Computed values

## Cr2Ge [P-62m, no. 189]
r2SCAN results
V/N: 15 Å³/atom

## AuZn2TlO4 [R-3m, no. 166]
r2SCAN results
formation energy: -1.1 eV per atom

## BeMnO2 [P3121]
r2SCAN+U results
D_calc: 4.27 g/cm³
energy above the convex hull of competing phases: 114 meV atom⁻¹

## Cu3AsTe4 [P-43m, no. 215]
r2SCAN+rVV10 results
D_calc: 6.17 g/cm³
energy above the convex hull of competing phases: 21 meV atom⁻¹
E_coh: 3.22 eV per atom
D(E_F): 0.37 per eV per atom

## Mn(SH)Br [P3m1]
r2SCAN+rVV10 results
V/N: 20 Å³/atom

## Au4Cu3Ni [P4/mmm, no. 123]
r2SCAN results
formation energy: 0.0 eV per atom

## Bi4Zn3Ba3 [I-43d, no. 220]
r2SCAN results
calculated minimum direct band gap: 0.34 eV

## Ni2·H2O [Pma2, no. 28]
r2SCAN+rVV10 results
formation energy: -0.4 eV per atom

## CuPdVP2 [P2_1/m, no. 11]
r2SCAN+rVV10 results
D_calc: 6.90 g/cm³
energy above the convex hull of competing phases: 108 meV atom⁻¹
E_coh: 4.59 eV per atom
D(E_F): 0.42 per eV per atom

## YTi15O24 [P1]
r2SCAN+U results
V/N: 11 Å³/atom

## Re4La2SrO12 [Pm, no. 6]
HSE06 results
largest site-resolved magnetic moment: 1.20 μB
magnetisation μ_0M: 0.00 T
FM stabilisation energy against the most favourable competing order: -414 meV per magnetic atom

## Cu2NaO2 [C2/m, no. 12]
r2SCAN+U results
spin-spiral energy gain over the lowest collinear state: 1.6 meV per magnetic atom
modulation period of the spiral spin structure: 17 Å
departure from collinearity between the closest mutually rotated neighbouring moments in the spiral: 62 degrees
spin-spiral rotation angle per unit length: 213 ° per nm